Computed values

With r²SCAN+U+rVV10 shifted to the HSE06 gap, we obtain for CrIrI6 (space group C2, No. 5) a zero-frequency electronic refractive index of 2.58, a high-frequency relative permittivity of 6.68, a refractive index at a wavelength of 589 nm of 3.06, a long-wavelength birefringence of 0.170, a Δn at 589 nm of 0.575 and a threshold energy for direct absorption of 1 per micrometer of 1.88 eV.
With r²SCAN+U shifted to the HSE06 gap, we obtain for Ca2NiTeO6 (space group P21/c, No. 14) a zero-frequency electronic refractive index of 1.94, a high-frequency relative permittivity of 3.75, a refractive index at a wavelength of 589 nm of 1.97, a long-wavelength birefringence of 0.013, a Δn at 589 nm of 0.013 and an Abbe's number of 35.
Calculations on K3ReTeO8 (space group R3m, No. 160) with r²SCAN shifted to the HSE06 gap yield a zero-frequency electronic refractive index of 1.74, a high-frequency relative permittivity of 3.03, a refractive index at a wavelength of 589 nm of 1.77, a long-wavelength birefringence of 0.010, a Δn at 589 nm of 0.010 and an Abbe's number of 34.
With r²SCAN+rVV10 shifted to the HSE06 gap, we obtain for C16H14Cu2I2S2 (space group P-1, No. 2) a zero-frequency electronic refractive index of 1.92, a high-frequency relative permittivity of 3.69, a refractive index at a wavelength of 589 nm of 1.98, a long-wavelength birefringence of 0.127, a Δn at 589 nm of 0.146 and an Abbe's number of 20.
With r²SCAN shifted to the HSE06 gap, we obtain for Li6Zr2O7 (space group C2/c) a zero-frequency electronic refractive index of 1.83, a high-frequency relative permittivity of 3.34, a refractive index at a wavelength of 589 nm of 1.86, a long-wavelength birefringence of 0.024, a Δn at 589 nm of 0.025 and an Abbe's number of 42.
With r²SCAN shifted to the HSE06 gap, we obtain for LaBeTiN3 (space group P21/m, No. 11) a zero-frequency electronic refractive index of 3.03, a high-frequency relative permittivity of 9.16, a refractive index at a wavelength of 589 nm of 3.35, a long-wavelength birefringence of 0.243, a Δn at 589 nm of 0.444 and a threshold energy for direct absorption of 1 per micrometer of 1.30 eV.
Calculations on NaPbYBr6 (space group P-31c) with r²SCAN shifted to the HSE06 gap with spin–orbit coupling yield a zero-frequency electronic refractive index of 1.99, a high-frequency relative permittivity of 3.96, a refractive index at a wavelength of 589 nm of 2.08, a long-wavelength birefringence of 0.016, a Δn at 589 nm of 0.015 and an Abbe's number of 15.
With r²SCAN+rVV10 shifted to the HSE06 gap, we obtain for Na3IBr2 (space group Immm, No. 71) a zero-frequency electronic refractive index of 1.75, a high-frequency relative permittivity of 3.07, a refractive index at a wavelength of 589 nm of 1.79, a long-wavelength birefringence of 0.001, a Δn at 589 nm of 0.002 and an Abbe's number of 31.
Calculations on Ga2Ti2O7 (space group P21/c, No. 14) with r²SCAN shifted to the HSE06 gap yield a zero-frequency electronic refractive index of 1.94, a high-frequency relative permittivity of 3.75, a refractive index at a wavelength of 589 nm of 1.98, a long-wavelength birefringence of 0.096, a Δn at 589 nm of 0.106 and an Abbe's number of 33.
Calculations on TlBa3RhO6 (space group R-3c, No. 167) with r²SCAN shifted to the HSE06 gap yield a zero-frequency electronic refractive index of 2.30, a high-frequency relative permittivity of 5.29, a refractive index at a wavelength of 589 nm of 2.48, a long-wavelength birefringence of 0.388, a Δn at 589 nm of 0.616 and a threshold energy for direct absorption of 1 per micrometer of 2.69 eV.
With r²SCAN+rVV10 shifted to the HSE06 gap, we obtain for Ba2NpS6 (space group P42/nmc) a zero-frequency electronic refractive index of 2.44, a high-frequency relative permittivity of 5.93, a refractive index at a wavelength of 589 nm of 2.74, a long-wavelength birefringence of 0.136, a Δn at 589 nm of 0.256 and a threshold energy for direct absorption of 1 per micrometer of 2.28 eV.
Calculations on C20H22MnN12O4 (space group P-1, No. 2) with r²SCAN+rVV10 shifted to the HSE06 gap yield a zero-frequency electronic refractive index of 1.75, a high-frequency relative permittivity of 3.06, a refractive index at a wavelength of 589 nm of 1.79, a long-wavelength birefringence of 0.451, a Δn at 589 nm of 0.499 and an Abbe's number of 28.
With r²SCAN shifted to the HSE06 gap, we obtain for AlCrS3 (space group Pnma, No. 62) a zero-frequency electronic refractive index of 2.40, a high-frequency relative permittivity of 5.76, a refractive index at a wavelength of 589 nm of 2.55, a long-wavelength birefringence of 0.112, a Δn at 589 nm of 0.142 and an Abbe's number of 11.
Calculations on Bi6MgO7(PO4)2 (space group C2, No. 5) with r²SCAN shifted to the HSE06 gap with spin–orbit coupling yield a zero-frequency electronic refractive index of 2.13, a high-frequency relative permittivity of 4.53, a refractive index at a wavelength of 589 nm of 2.20, a long-wavelength birefringence of 0.052, a Δn at 589 nm of 0.059 and an Abbe's number of 22.
Calculations on YBiBr6 (space group C2) with r²SCAN shifted to the HSE06 gap with spin–orbit coupling yield a zero-frequency electronic refractive index of 2.11, a high-frequency relative permittivity of 4.46, a refractive index at a wavelength of 589 nm of 2.24, a long-wavelength birefringence of 0.061, a Δn at 589 nm of 0.077 and an Abbe's number of 9.8.
Calculations on orthorhombic palladium disulfide (space group Pbca, No. 61) with r²SCAN+rVV10 shifted to the HSE06 gap yield a zero-frequency electronic refractive index of 3.29, a high-frequency relative permittivity of 10.8, a refractive index at a wavelength of 589 nm of 4.35, a long-wavelength birefringence of 1.020, a Δn at 589 nm of 1.772 and a threshold energy for direct absorption of 1 per micrometer of 1.84 eV.